## ZrIrBi (F-43m, #216)
r2SCAN results
mean atomic volume: 22 Å³/atom

## SrCoRuAs2 (I-4m2, #119)
PBEsol results
ρ(300 K) for 8 nm × 8 nm wire: 60.5 micro-ohm cm

## AgSnBSe4 (I-4)
r2SCAN+rVV10 results
min ω_opt(Γ): 47 cm-1
highest zone-centre phonon wavenumber with the longitudinal-optical (LO) correction: 592 cm-1

## SrErMg2 (P4/mmm, #123)
r2SCAN results
mean atomic volume: 31 Å³/atom

## osmium monoboride (I4_1md, #109)
time-dependent LDA results
TDDFT principal electron energy-loss peak position: 29.6 eV

## HfTi2S6 (C2/m, #12)
r2SCAN+D4 results
theoretical E_P at the smallest direct gap: 0.04 eV

## Ta2CrB6 (P6/mmm)
PBEsol results
density ρ: 10.27 g/cm³
DOS(E_F): 0.30 per eV per atom

## Li3LaBi2 (P-3m1, #164)
HSE06 results
theoretical smallest direct gap: 1.08 eV

## K3S3Cl (Ama2)
r2SCAN+rVV10 results
mean atomic volume: 29 Å³/atom

## barium iron tantalate (R-3m, #166)
r2SCAN results
conduction-band density of states effective mass: 10.74 m_e
m*_e along the lightest axis: 7.84 m_e
heaviest principal electron mass: 37.92 m_e
vertical energy gap from the conduction band edge to the next band up: 0.06 eV
valence-band DOS effective mass: 6.52 m_e
lowest hole effective mass in any crystal direction: 1.76 m_e

## RbPt2B2 (I4/mmm, #139)
r2SCAN, from the optical spectrum results
intraband plasma energy ħω_p: 4.98 eV

## SiB3N3H4 (P21/c)
HSE06 results
theoretical smallest direct gap: 5.73 eV

## Sr3TeO6 (P21/c), temperature: 300
Boltzmann equation in r2SCAN results
Tr(κ_L)/3 at 300 K from DFT (r2SCAN) and the Boltzmann transport equation: 1.27 W/(m·K)
lattice thermal conductivity along the least conductive direction at 300 K (BTE, r2SCAN): 1.09 W/(m·K)
highest-to-lowest directional ratio of lattice thermal conductivity κ_l at 300 K obtained by solving the BTE with r2SCAN force constants: 1.28
mean phonon Γ/ω (r2SCAN, 300 K): 3.5 %
r2SCAN coherence fraction κ_C/(κ_P + κ_C) at 300 K: 36 %

## SrCa2MgSi2 (Pmc2_1, #26)
r2SCAN+rVV10 results
net magnetic moment μ: 0.0 μB/atom

## CaCeV2O8 (I-4m2, #119)
r2SCAN+rVV10 results
mean atomic volume: 14 Å³/atom

## LiNbWO6 (R3)
DD-r2SCANH with spin-orbit coupling results
theoretical band gap: 4.9 eV

## AlB2-type terbium diboride
r2SCAN results
remark: 4f moments left out
net magnetic moment μ: 0.0 μB/atom

## CaCuAs (P63/mmc)
r2SCAN results
rigidity modulus: 50 GPa
tensile modulus: 121 GPa

## Sc2In4O9 (P-3c1, #165)
r2SCAN results
ΔE_f: -2.5 eV atom⁻¹

## CaGaF5 (C2/c), temperature: 300
r2SCAN results
r2SCAN Boltzmann-transport lattice thermal conductivity κ_l along the best-conducting direction at 300 K: 3.32 W/(m·K)
lattice thermal conductivity along the least conductive direction at 300 K (BTE, r2SCAN): 2.00 W/(m·K)
highest-to-lowest directional ratio of lattice thermal conductivity κ_l at 300 K obtained by solving the BTE with r2SCAN force constants: 1.66
κ_L (avg., isotopically pure, 300 K, r2SCAN-BTE): 2.72 W/(m·K)
average relative linewidth ⟨Γ/ω⟩ at 300 K from the r2SCAN phonon Boltzmann equation: 6.2 %
relative coherence contribution to the lattice thermal conductivity at 300 K (BTE, r2SCAN): 24 %

## potassium germyl (Cm, #8)
r2SCAN+rVV10 results
mean atomic volume: 18 Å³/atom

## RbSb(BF4)F3 (P21)
r2SCAN results
net magnetic moment μ: 0.0 μB/atom

## BaBiPoTe2 (P4/nmm, #129)
r2SCAN+rVV10 results
density ρ: 7.32 g/cm³
energy relative to the most stable decomposition products: 44 meV atom⁻¹
atomization energy per atom: 3.35 eV atom⁻¹
DOS(E_F): 0.32 per eV per atom

## Ra2Pd2Tl (Immm, #71)
r2SCAN results
mean atomic volume: 30 Å³/atom